Crystal & Space group & System & Functional & Remark & Result \\
\hline
B5P2As2Sb & R3m & substitutional Si impurity at the As site (Si_As) (site 2 of 2), 1/6 substitution & r²SCAN & - & lattice constant a 3.372 Å; lattice constant c 41.57 Å; mean distance from the doped site to its 4 nearest neighbours 2.042 Å; change in volume per atom -0.625 % \\
rubidium ruthenium iodide (Rb2RuI6) & Fm-3m & - & r2SCAN+rVV10 & doubtful: it includes the strain energy of another functional's geometry & energy of formation -1.1 eV/atom \\
Co3Ni3Cu intermetallic & P6_3/m & - & LDA & - & net moment 1.0 μB/atom \\
La2AsTe & R3m & substitutional Br impurity at the Te site (Br_Te), 1/13 substitution & r²SCAN & - & density of states within about 0.4 eV of the Fermi level 0.505 states/eV per atom \\
In8P5As2Sb & Amm2 & neutral P antisite on the In site (P_In) (site 4 of 4), relative to the pure elements, supercell of 32 atoms & LDA & doubtful: it includes the strain energy of another functional's geometry & defect formation energy 2.1 eV \\
barium chromium nitride (Ba3CrN3) & P6_3/m & - & WC & - & density of states within about 0.4 eV of the Fermi level 0.223 states/eV per atom \\
PdNiSn4 & P4/mmm & (101) surface, 11.0 Å film & HISS & - & work function 4.4 eV \\
InGa7Te3Se5 & P3m1 & substitutional S impurity at the Se site (S_Se) (site 3 of 5), 1/15 substitution & DD-RSH-CAM & - & calculated widest gap near the Fermi level 1.352 eV; calculated gap between filled and empty levels 1.352 eV \\